Cs2LiVO4 (Pmn21) / r²SCAN / formation energy from the elements: -2.42 eV atom⁻¹
Ca₃MgPd (Pm3̄m, No. 221) / r²SCAN / formation energy from the elements: -0.25 eV atom⁻¹
cadmium gallium telluride (CdGa₂Te₄) (I4̄2m, No. 121) / r²SCAN+rVV10 / formation energy from the elements: -0.43 eV atom⁻¹
As₂BeK₂Zn (Pmmn, No. 59) / r²SCAN+rVV10 / formation energy from the elements: -0.56 eV atom⁻¹
CHf₂N (R3̄m, No. 166) / PBEsol / formation energy from the elements: -1.50 eV atom⁻¹
fluorite-type cobalt dihydride / r²SCAN / formation energy from the elements: 0.15 eV atom⁻¹
Sc₅Te₈Tl (C2/m, No. 12) / r²SCAN+rVV10 / formation energy from the elements: -1.32 eV atom⁻¹
IrLu (Cmcm, No. 63), NM calculation / r²SCAN+rVV10 / formation energy from the elements: -0.82 eV atom⁻¹ [experimental value: IrLu (Pm-3m): formation enthalpy -171 kJ/mol, or -0.886 eV/atom (298 K, high temperature calorimetry)]
Br₆In₃Sc (R3̄, No. 148) / vdW-DF-cx / formation energy from the elements: -1.06 eV atom⁻¹
AuRa₃ (P3̄m1, No. 164) / r²SCAN / formation energy from the elements: -0.37 eV atom⁻¹
CrSe₆Sn₂Tl (Cmcm, No. 63) / r²SCAN+rVV10 / formation energy from the elements: -0.56 eV atom⁻¹
CaH₆LuRu (F4̄3m, No. 216) / r²SCAN / formation energy from the elements: -0.60 eV atom⁻¹
scandium oxysulfide (Sc₂O₂S) (P3̄m1, No. 164) / r²SCAN / formation energy from the elements: -3.34 eV atom⁻¹ [experimental value: Sc2O2S (hexagonal, P63/mmc): formation enthalpy -1828 kJ/mol, or -3.789 eV/atom (298 K)]
C15 Fe₂Lu (Fd3̄m, No. 227) / r²SCAN / formation energy from the elements: -0.06 eV atom⁻¹
Heusler CuAuZn2 (Fm-3m) / PBEsol / formation energy from the elements: -0.16 eV atom⁻¹
InSbTe3 (P3m1) / r²SCAN+rVV10 / formation energy from the elements: -0.26 eV atom⁻¹